Simulation summary

## Mn2Fe3Pd (space group C2/m, monoclinic), (010) slab, 7.0 Å film
DFT-HSE06 results
remark: doubtful: it includes the strain energy of another functional's geometry
surface energy: 0.9 J/m2

## Ca2Cu4ZnGe3 (space group P-4m2, tetragonal), neutral antisite Zn on the Ca sublattice, 30-atom cell, from the pure elements
DFT-HSE06 results
remark: doubtful: it includes the strain energy of another functional's geometry
defect formation energy: 2.8 eV

## TiNbO4 (space group Pmma, orthorhombic), (100) slab, 7.8 Å film
N12 results
work function: 3.9 eV

## Mg4Sn3 (space group Immm, orthorhombic), (100) slab, 6.5 Å film
DFT-HSE06 results
remark: doubtful: it includes the strain energy of another functional's geometry
surface energy: 0.6 J/m2

## Rb3Cd2Cl7 (space group I4/mmm, tetragonal), (100) slab, 7.8 Å film
DFT (LDA) results
ionization energy: 6.1 eV

## SnSTe (space group Imma, orthorhombic)
HSE03 results
density of states within about 0.4 eV of the Fermi level: 0.170 states/eV per atom

## VPtGa (space group I4mm, tetragonal), (110) slab, 9.8 Å film
HSEsol results
work function: 4.5 eV

## Ti3InN (space group C2/m)
SCAN+rVV10 results
density of states within about 0.2 eV of the Fermi level: 0.626 states/eV per atom

## HfNbCN (space group P4mm, tetragonal)
DFT-PBEsol results
energy of formation: -1.2 eV/atom

## Ta2NbB4 (space group P1, triclinic)
r²SCAN+rVV10 results
remark: doubtful: it includes the strain energy of another functional's geometry
energy of mixing from Ta3B4 and Nb3B4 in the Immm structure: -4.921 meV/atom

## AgAuLiPO4 (space group I-4, tetragonal)
vdW-DF3-opt1 results
remark: doubtful: the gap is so narrow that the bands may be inverted
hole mass (harmonic mean over directions): 3.253 m_e

## HgGa4Sb4Te (space group R3m), Bi substituting for Sb (site 3 of 4), 1 in 16
DFT-r2SCAN results
lattice constant a: 4.388 Å
lattice constant c: 54.31 Å
mean distance from the doped site to its 4 nearest neighbours: 2.726 Å
change in volume per atom: 0.550 %

## Sn2Ge8Se3S3Te4 (space group Amm2, orthorhombic)
MS2 results
remark: doubtful: it includes the strain energy of another functional's geometry
energy of formation: -0.1 eV/atom

## Cs2NbSBr5 (space group I4mm, tetragonal)
TASK results
theoretical widest gap near the Fermi level: 2.071 eV
theoretical gap between filled and empty levels: 2.071 eV

## Ag2V2TiS6 (space group C2/m, monoclinic)
BLYP results
density of states within about 0.4 eV of the Fermi level: 0.550 states/eV per atom

## AgAl3As2Se2 (space group P-4m2, tetragonal)
r²SCAN+rVV10 results
theoretical widest gap near the Fermi level: 1.648 eV
theoretical gap between filled and empty levels: 1.648 eV

## ZnAl2Se4 (space group I4_1/amd, tetragonal), Ti at the Al position, 1 in 8
DFT-PBEsol results
net spin moment of the cell: 1 μB
largest spin moment on one atom: 0.757 μB

## CsCdBiBr6 (space group P312), (11-20) surface, 3.6 Å film
DFT-PBEsol results
electron affinity: 3.8 eV

## 4Hb-TaS2, I at the S position (site 1 of 2), 1 in 24
rVV10 results
substitution energy: 0.9 eV

## Hf2PtSi3 (space group Fmmm)
DFT-r2SCAN results
density of states within about 0.4 eV of the Fermi level: 0.291 states/eV per atom

## Na3GaI4 (space group I4/mmm, tetragonal), (100) slab, 16.0 Å film
DFT-r2SCAN results
ionization energy: 5.1 eV

## ScIrCoGa (space group F-43m), Zr substituting for Sc, 1 in 8
DFT-r2SCAN results
lattice constant a: 6.133 Å
mean distance from the doped site to its 8 nearest neighbours: 2.662 Å
change in volume per atom: 2.123 %

## Li5CrCl8 (space group Cmmm, orthorhombic), neutral Li vacancy (site 2 of 2), 28-atom cell
DFT (LDA) results
net spin moment of the cell: 5 μB
largest spin moment on one atom: 2.502 μB

## HfPt6Ga (space group P4/mmm, tetragonal)
HISS results
density of states within about 0.4 eV of the Fermi level: 0.376 states/eV per atom